Simulation summary

hybrid DFT (HSE06) predicts that Ag1 Co1 Zr4 (110) (P4/mmm) (slab thickness = 6.8 Å) (remark: doubtful: the cells may be in different spin or electronic states, so their differences needn't come from the stated change) has a near-EF spin polarization of -5.54 %.